1. BiCmBr6 in P-31c: r2SCAN+rVV10 (remark: the magnetic order is undecided) maximum magnetic moment on an individual atom 6.75 μB, μ_0M 0.29 T, energy change from FM to the most stable non-FM ordering 0.0 meV per magnetic atom
2. ScU3O6(OH)6 in R-3: r2SCAN+U maximum magnetic moment on an individual atom 0.88 μB, μ_0M 0.00 T, energy change from FM to the most stable non-FM ordering -8.3 meV per magnetic atom
3. FeTa2O6 in P42/mnm: r2SCAN+U maximum magnetic moment on an individual atom 3.49 μB, μ_0M 0.45 T, energy change from FM to the most stable non-FM ordering 1 meV per magnetic atom; vs experiment: ordered moment 4.08 μB (for Fe)
4. NiCoF6 in R-3: r2SCAN+U maximum magnetic moment on an individual atom 1.71 μB, μ_0M 0.40 T, energy change from FM to the most stable non-FM ordering 13 meV per magnetic atom